Calculated properties

- W2B (I4/mcm, tetragonal), -1% biaxial strain parallel to (001): SCAN mean density of states in a window of roughly ±0.2 eV centred on EF 0.506 states/eV per atom
- α-Si3N4 (P31c, trigonal): GFN1-xTB (tight binding) harmonic average of the effective mass of holes over crystal directions 2.410 m_e
- B2PN (P-4m2), -0.8% biaxial strain in the (001) plane: PBEsol (remark: without LO-TO splitting) ω_max(Γ) 919 cm⁻¹
- IrLaSi3 (I4mm, tetragonal), -0.75% biaxial strain parallel to (110): SCAN mean density of states in a window of roughly ±0.2 eV centred on EF 0.304 states/eV per atom